formula	symmetry	functional	density of states within about 0.2 eV of the Fermi level [states/eV per atom]
tungsten mononitride	P63mc, hexagonal	r2SCAN+rVV10	0.648